| Crystal | Case | Functional | Remark | Thermodynamically stable charge state with EF at the 4H-SiC valence band maximum [e] | Thermodynamically stable charge state with the Fermi level at the 4H-SiC CBM [e] |
|---|---|---|---|---|---|
| near-interface Si_C defect in SiO2/4H-SiC(11-20) | 2.0 Å into the 4H-SiC from interface 2, at a site bonded to 4 Si | TASK | one site in one model; shallow levels aren't counted; includes a wider rearrangement of the stack; its depth differs with its charge | 2 | 0.00 |